Computed values

Within r²SCAN, Ca4CeN4 (space group C2/m, #12) (evaluated at temperature T = 300 K) is found to have a median mean free path of heat carriers of 28 nm, a median group speed of heat-conducting phonon modes of 3.3 km s⁻¹ and a κ-weighted median phonon relaxation time of 7.2 ps.

rock-salt scandium mononitride (space group Fm-3m, #225) was studied in r2SCAN + SOC (remark: The undoped crystal's own electrons and holes change the coefficient by 10 μV/K or more up to 10¹⁹ per cm³ at 600 K and up to 10²⁰ at 900 K, and the second set's often at heavier doping and lower temperature too. Those values, of which some even have their sign reversed, hang on the gap, and on giving electrons and holes the same relaxation time. r2SCAN usually makes a gap too narrow. HSE06 gives these bands a gap of 0.91 eV), where its intrinsic σ/τ at 300 K equals 0.0064 ×10¹⁸ per Ω m s, its intrinsic σ/τ at 600 K equals 0.41 ×10¹⁸ per Ω m s and its intrinsic σ/τ at 900 K equals 2.1 ×10¹⁸ per Ω m s.

Ba2Ru3O8 (space group C2/m, #12) was studied in r²SCAN, where its averaged Ba self-IFC equals 106 N/m, its averaged Ru self-IFC equals 457 N/m and its averaged O self-IFC equals 182 N/m.

Within r²SCAN, dolomite (calcium magnesium carbonate) (evaluated at temperature T = 300 K) is found to have a 100 × F_cubic/F_harmonic at classical thermal displacements of 13, a percentage contribution of four-phonon processes to the scattering of heat-carrying phonons of 14 and an off-diagonal contribution to lattice thermal conductivity in percent of 5.

CsAuS3 (space group C2/c, #15) (evaluated at temperature T = 300 K) was studied in r2SCAN+rVV10, where its phonon thermal conductivity equals 0.78 W/m-K, its κL (isotopically pure) equals 0.78 W/m-K, its phonon thermal conductivity for a grain size of 100 nm equals 0.69 W/m-K, its lattice heat diffusivity equals 0.58 mm²/s, its isochoric volumetric heat capacity equals 1.35 MJ/(m³ K) and its heat-capacity-weighted anharmonic linewidth-to-frequency ratio in percent equals 4.1.

NaMoP2O7 (space group P21/c, #14) was studied in r2SCAN+U (remark: without LO-TO splitting), where its top zone-centre optical mode equals 1257 cm^-1.

Within r²SCAN, SrAgF5 (space group C2/c) (remark: without LO-TO splitting) is found to have a top zone-centre optical mode of 523 cm^-1.

diaspore (aluminium oxyhydroxide) (evaluated at temperature T = 300 K) was studied in r²SCAN, where its frequency at 50% cumulative lattice thermal conductivity equals 183 cm^-1 and its frequency at 90% cumulative lattice thermal conductivity equals 397 cm^-1.